First-principles data

PBE gives HfGeSn2O8 (space group Immm, #71) (remark: doubtful) a mean high-frequency relative permittivity of 4.727 and a polarization-averaged long-wavelength refractive index of 2.174. LDA gives ScAl2InN4 (space group Pmmm) a mean high-frequency relative permittivity of 7.200 and a polarization-averaged long-wavelength refractive index of 2.683.